DFT results

r2SCAN+rVV10 run on BiGaPo (R3̄m, No. 166) finished: magnetic moment per atom = 0.00 Bohr magnetons per atom